Computed values

Formula & Space group & Case & Functional & Remark & Defect formation enthalpy ΔH$_{f}$ [eV] \\
\hline
TiSn3S6Se2 & P3m1 & neutral Sn vacancy (site 3 of 3), 36-atom cell, from the pure elements & HSE06+D3(BJ) & doubtful: it includes the strain energy of another functional's geometry & 5.16 \\
CoAu$_{2}$CuSn$_{4}$ intermetallic & P3m1, trigonal & neutral gold vacancy (next to 1 Au, 1 Cu and 6 Sn), 32 atoms per supercell, pure elements as reference & DFT-r2SCAN & - & 0.80 \\
SrZnSbF & P4/nmm, tetragonal & neutral zinc-on-antimony antisite defect, 32 atoms per supercell, pure elements as reference & MACE-MPA-0 (machine-learned potential) & - & 1.24 \\
Sr2ScRuO6 & R-3, No. 148 & neutral Li at an interstitial site, 30 atoms per supercell, pure elements as reference & DFT-HSE06 & not the ground state; doubtful: it includes the strain energy of another functional's geometry & -0.21 \\
Ba2MgAl2As4 & C2/m & neutral As vacancy (3-fold site), 36-atom cell, from the pure elements & DFT (LDA) & doubtful: it includes the strain energy of another functional's geometry & 3.22 \\
SrAgO2 & P4/mmm & neutral O vacancy, 32-atom cell, from the pure elements & r2SCAN+D3(BJ)-ATM & - & 1.93 \\
Zr2Nb2WC5 & Cm & neutral C vacancy (site 2 of 5), 30-atom cell, from the pure elements & DFT-r2SCAN & - & 0.44 \\
copper(III) fluoride & Im$\bar{3}$, cubic & neutral fluorine vacancy, supercell size: 32 atoms, chemical potential limit: F-rich & r2SCAN+D4 & - & 1.60 \\
WMo$_{3}$Se$_{5}$Te$_{3}$ & Pm, monoclinic & neutral tungsten-on-tellurium antisite defect (site 3 of 3), 24 atoms per supercell, pure elements as reference & PET-OMat-S (machine-learned potential) & doubtful: it includes the strain energy of another functional's geometry & 4.36 \\
Al3N2As & P3m1 & neutral As vacancy (site 2 of 2), 48-atom cell, from the pure elements & DFT (LDA) & doubtful: it includes the strain energy of another functional's geometry & -0.17 \\
Y4BiTe3 & I4/mmm & neutral Y vacancy (next to 1 Bi and 5 Te), 40-atom cell, from the pure elements & DFT-HSE06 & doubtful: it includes the strain energy of another functional's geometry & 0.36 \\
potassium scandium selenide KScSe$_{2}$ & R$\bar{3}$m, rhombohedral & neutral hydrogen interstitial defect, 28 atoms per supercell, pure elements as reference & PET-MAD-S 1.6 (machine-learned potential) & - & 1.73 \\